Q: What does MS0 give for Nb2TiVO8 in #65?
A: The electronic density of states near the Fermi level (within about 0.4 eV) is 0.282 states/eV per atom, the spin polarization near E_F is 53.76 % and the highest spin magnetic moment among all atomic sites is 1.974 Bohr magnetons.

Task: estimate the rSCAN result for RuCoAg2 in #164.
Answer: electronic density of states near the Fermi level (within about 0.4 eV) 0.717 states/eV per atom, spin polarization near E_F -41.30 % and highest spin magnetic moment among all atomic sites 1.973 Bohr magnetons

Task: estimate the r²SCAN+rVV10 result for Ta2VW3 in #123.
Answer: electronic density of states near the Fermi level (within about 0.4 eV) 0.762 states/eV per atom

Task: estimate the HSE06 result for a neutral phosphorus monovacancy (V_P) in Y4AsP2 in #11 (28 atoms/cell).
Answer: electronic density of states near the Fermi level (within about 0.4 eV) 0.518 states/eV per atom